First-principles data

Task: estimate the r²SCAN+rVV10 result for the reaction C8H17S* → C8H16 + SH* at a full inhibitor layer of 1-octanethiol (bound by OctSH → C8H17S* + ½ H2; 5.6 per nm²) on clean TiN(100) (simulation cell cross-section 1.78 nm²) (remark: this method missed its lab check on layers' densities and losses).
Answer: activation energy 3.10 eV, ΔE_rxn (adsorbed products) 1.40 eV, reaction energy to the separated products 2.05 eV and desorption energy E_des of the gas-phase product 0.66 eV